Q: What does r2SCAN give for orthorhombic Sc2CaTe4 [Pnma, No. 62]?
A: The bulk elastic modulus is 48 GPa.

Task: estimate the r2SCAN result for orthorhombic InPdNiAc2 [Pmc21, No. 26].
Answer: bulk elastic modulus 62 GPa

Task: estimate the r2SCAN result for tetragonal AlMg8Si7As16 [P-4, No. 81].
Answer: bulk elastic modulus 64 GPa

Task: estimate the r2SCAN+rVV10 result for tetragonal AlGaIr2Ba [P4/nmm, No. 129].
Answer: bulk elastic modulus 24 GPa

Task: estimate the r2SCAN result for hexagonal Hf3MgB8 [P6/mmm, No. 191].
Answer: bulk elastic modulus 229 GPa

Q: What does r2SCAN give for hexagonal ordered AlAs0.25P0.75 [P63mc, No. 186]?
A: The bulk elastic modulus is 86 GPa.

Q: What does r2SCAN+rVV10 give for rhombohedral MgLiRb3Cl6 [R-3c, No. 167]?
A: The bulk elastic modulus is 23 GPa.

Q: What does r2SCAN give for tetragonal Zr2Si2SeS [P4mm, No. 99]?
A: The bulk elastic modulus is 111 GPa.